Within r2SCAN+D3(BJ), SnZnO2 in P4mm (at 2 GPa) is found to have a calculated VBM–CBM gap of 1.3 eV.

Within PBEsol, Ru4GeSi in P-6m2 is found to have a cell volume per atom of 13 Å³ per atom.

Within LDA, PdNi in P-6m2 (+1.5% biaxial strain in the (10-10) plane) is found to have a net magnetization of 0.5 μB/atom.

Co5Cu3 in Pmm2 was studied in EAM (force field), where its cell volume per atom equals 11 Å³ per atom.